DFT results

Formula; Space group; Case; Functional; Remark; Result
a 5-atom Nb cluster on hydroxylated α-Al2O3(0001), with 15.3 bridging OH per nm²; -; lowest form found, unreacted with the surface; rev-vdW-DF2; "the same calculation in r2SCAN+rVV10 missed its lab check; may include a change of the surface itself; rests on an intact structure that is metastable against reacting with the surface"; energy to detach one atom as an isolated adatom 4.63 eV
rearranged configuration of clean monoclinic ZrO2(001) after Cl-for-O substitution (5.6 O nm⁻², 2 Cl per O); -; reaction O(surface) + 2 HCl(g) → 2 Cl(surface) + H2O(g), cell area 1.07 nm²; r2SCAN+rVV10; "not checked against measurements; a rebuilt layer, which a real surface needn't reach"; "mean reaction energy (from zero up to this coverage) -1.43 eV; mean reaction energy (from 2.8 per nm² up to this coverage) -0.88 eV"
reaction MoH2Cp2* → MoHCp2* + H* on Si-terminated tetragonal MoSi2(112) precovered with 4.8 I per nm²; -; A = 1.65 nm²; rev-vdW-DF2; "this method missed its lab check on clean surfaces' barriers; the surface itself rearranges; the layer rearranges into a higher form than its reference, and a lower one may exist; any barrier to entering the layer is left out"; energy of the transition state relative to the gas-phase reactant -0.28 eV
single Ni adatom at an A step (with a square microfacet) of Pd(111); -; -; transition-state theory on RPBE with PBEsol's prefactor; "the same calculation in r2SCAN+rVV10 missed its lab check on barriers; the slab's magnetism may be an artefact; only a scale, as the barrier is under 3 kT"; "rate per path of hopping on the terrace (250 °C) 1.5e+11 s⁻¹; rate per path of hopping on the terrace (400 °C) 2.9e+11 s⁻¹"
a free-standing (011) film of 8 cation layers cut from polar orthorhombic (Pca21) HfO2; -; polar axis c, with 1 × (3 O replaced by 2 N) on each face per 37 Å² cell; LDA on r2SCAN+rVV10 geometries; not checked against measurements; vacuum level at the polarization's positive face minus that at its negative face -0.61 eV
a-Si2N2O (NH2: 1.7 nm⁻², OH: 3.4 nm⁻², NH: 3.4 nm⁻²); -; recoil ejection of Si(OH) from the surface, 21.47 eV kick of the Si(OH) group as a whole away from the surface along its normal, attached through 1 Si-O and 2 Si-N bonds, Si 2.26 Å below the topmost atom, 1.18 nm² cell at 0 K, one trajectory, fragment = kicked atoms with any co-departing ligands, minus dropped ones; r2SCAN molecular dynamics; a learned potential made the glass; "greatest force pulling the departing fragment back 9.71 eV/Å; rise of the departing fragment at the greatest force 0.94 Å"
Ti3SiC2; P63/mmc, no. 194; diffusion of interstitial zinc; DFT-r2SCAN; not checked against measurements; "migration barrier (within the (001) plane) 0.21 eV; upper bound on the migration barrier (in all three dimensions) 7.52 eV; solution energy at the highest saddle (against bulk Zn) 1.40 eV"
gaseous Ni(OH)(dmamp); -; name: (1-dimethylamino-2-methyl-2-propoxo)(hydroxo)nickel; ωB97M-V//ωB97X-D3(BJ); -; ground-state spin multiplicity 3
GaAs; -; hafnium substituting for gallium, ground-state configuration in each charge state; DFT-r2SCAN; -; "lowest principal value of the elastic dipole (positive if it expands the crystal) (charge 0) 3.6 eV; middle principal value of the elastic dipole (positive if it expands the crystal) (charge 0) 6.6 eV; highest principal value of the elastic dipole (positive if it expands the crystal) (charge 0) 6.6 eV"
subsurface interstitial O under the stepped Ir(211) surface; -; the most weakly bound atom of an adsorbed layer of 5.5 O atoms/nm² (4 per cell), with the others left on the surface, most stable site up to 2.15 Å deep; RPBE on rescaled rev-vdW-DF2 geometries; the same calculation in rev-vdW-DF2 missed its lab check on pure metals; energy relative to O on the surface 2.25 eV
CoSi2(110), Co/Si-terminated: cyclo[C(CCH2)CHCHCHCH]* → cyclo[C(CCH2)CCHCHCH]* + H*; -; -; r2SCAN+rVV10//rev-vdW-DF2; not checked against measurements; reaction energy (each species adsorbed separately) -0.12 eV
Si(100)-(2×1), with one Cl on each dimer atom; -; "etch step (*Si)2(*SiCl)SnCl → the surface without it + SnCl2(g) (SnCl2 leaving, with its neighbour's Cl; Sn in place of the reacting Si atom), 1.18 nm² cell"; r2SCAN+rVV10; "this method missed its lab check on desorption; for the first to leave a perfect terrace; other bonds change too"; "reaction energy (to the separated products) 4.59 eV; desorption energy of the gaseous product 0.68 eV"
(001)-oriented BaTiO3/CaTiO3 perovskite superlattice; -; 1 and 1 cation planes in turn, stress-free, space group Aem2, pseudocubic axes a ≤ b; DFT (LDA); not checked against measurements; "lattice constant a 3.854 Å; lattice constant b 3.967 Å; lattice constant c 3.849 Å; volume per formula unit 58.83 Å³; mean bond angle at the anions that join octahedra 170.2 degrees"
surface reaction Al(CH3CH(CH2)CH3)2Cl(ads) → Al(CH3CH(CH2)CH3)Cl(ads) + CH3CH(CH2)CH3(ads) on NiAl(100) with Al termination; -; -; rev-vdW-DF2; -; "Al-C distance in the transition state (breaking bond) 2.44 Å; magnitude of the transition state's imaginary frequency (rigid slab) 102 cm-1; net Bader charge on the adsorbate in the transition state -1.14 e; zero-point correction to the forward barrier 0.04 eV"
interstitial O near the interface of amorphous HfO2 on amorphous InGaZnO4; -; 4.5 Å into the amorphous InGaZnO4 from interface 2, bonded to 2 O at charge +2, bonded to 1 In + 2 Zn at charge -2; DFT-HSE06; "one site in one model; this method missed its lab check"; isotropic O-17 hyperfine coupling of the atom with the most spin (charge state +1) -49.6 MHz
adsorbate-free MgO(100); -; one impact of a neutral 25 eV H atom, at normal incidence, trajectory 1.09 Å from an outermost O and 1.11 Å from an outermost Mg, 0 K substrate, depths referenced to the uppermost host atom, positive downward, negative above it; r2SCAN molecular dynamics; one trajectory, not a mean; "gain in potential energy (at 34.1 fs) 3.09 eV; gain in potential energy (at 76 fs) 2.00 eV"